Computed values

formula; symmetry; case; method; remark; cell volume per atom [Å³/atom]
GeSbSe; Pnna; (001) in-plane biaxial strain of -0.75%; PBE+D3(BJ); -; 28.6
HfSe8Zr3; P-3m1; (0001) in-plane biaxial strain of +0.5%; GFN1-xTB (tight binding); doubtful: it relaxed to a cell whose proportions differ from the given one's by over 8%; 24.9